Pd$_{4}$HfMg$_{2}$Sc (#166) was studied in DFT (r2SCAN), where its Sc 3d projected DOS at the Fermi level (states/eV per Sc atom) equals 0.87, its Hf 5d projected DOS at the Fermi level (states/eV per Hf atom) equals 1.22 and its Pd 4d projected DOS at the Fermi level (states/eV per Pd atom) equals 0.21.
Pd$_{12}$Cr$_{3}$Ti (#123) was studied in DFT (r2SCAN), where its Ti 3d orbital occupancy per atom equals 2.6, its occupied Ti 3d band center relative to the Fermi level equals -2.66 eV, its Cr 3d orbital occupancy per atom equals 4.8, its occupied Cr 3d band center relative to the Fermi level equals -1.80 eV, its Pd 4d orbital occupancy per atom equals 9.3 and its occupied Pd 4d band center relative to the Fermi level equals -2.90 eV.
Within DFT (r2SCAN), HfTi3C2As2 (P3m1) is found to have an average QTAIM atomic volume of Hf of 12.3 Å^3, an average QTAIM atomic volume of Ti of 9.1 Å^3, an average QTAIM atomic volume of C of 14.2 Å^3 and an average QTAIM atomic volume of As of 21.7 Å^3.
Within DFT (r2SCAN), AlY$_{3}$Si$_{3}$ (#63) is found to have a ρλ along the worst axis of 30.1 ×10⁻¹⁶ Ω m².
PaY$_{3}$K$_{3}$S$_{8}$ (#166) was studied in hybrid DFT (HSE06), where its theoretical min. direct gap equals 1.80 eV.
Within DFT (r2SCAN), AuYBaSi$_{3}$ (#69) is found to have a volume per atom of 22.9 Å³/atom.
PuAgTeSe (#12) was studied in r2SCAN+rVV10, where its volume per atom equals 27.5 Å³/atom.
Within DFT (r2SCAN), SnIrBaGe (#129) is found to have a modulus of elasticity in shear of 29.3 GPa, an elastic modulus of 75.5 GPa, a Poisson ratio (ν) of 0.29, a calculated density of 7.99 g cm⁻³, a hydrostatic bulk modulus of 58.3 GPa and an elastic anisotropy (universal index) of 1.3.
Within DFT (r2SCAN), Ga$_{9}$Pd$_{4}$La$_{11}$ (#65) is found to have a Ga 4s orbital occupancy per atom of 1.2, an occupied Ga 4s band center relative to the Fermi level of -5.96 eV, a Ga 4p orbital occupancy per atom of 2.0 and an occupied Ga 4p band center relative to the Fermi level of -1.59 eV.
PdNiMg$_{2}$Ge$_{2}$ (#72) was studied in DFT (r2SCAN), where its interband part of Im ε(ω) at a photon energy of 0.5 eV equals 67, its interband part of Im ε(ω) at a photon energy of 0.75 eV equals 36, its interband part of Im ε(ω) at a photon energy of 1 eV equals 25, its interband part of Im ε(ω) at a photon energy of 1.25 eV equals 16, its interband part of Im ε(ω) at a photon energy of 1.5 eV equals 8.3 and its interband part of Im ε(ω) at a photon energy of 2 eV equals 11.
Within DFT (r2SCAN), K3Mg2F7 (I4/mmm) is found to have an effective mass of electrons of 0.63 m_0.
Within r2SCAN+rVV10, Ag(C$_{6}$H$_{6}$N$_{4}$)(PF$_{6}$) (#2) is found to have a distance between the nearest nitrogen and hydrogen atoms of 1.01 Å, a distance between the nearest carbon and hydrogen atoms of 1.08 Å, a distance between the nearest carbon and nitrogen atoms of 1.33 Å, a shortest C–C distance of 1.39 Å, a distance between the nearest phosphorus and fluorine atoms of 1.61 Å and a distance between the nearest silver and nitrogen atoms of 2.09 Å.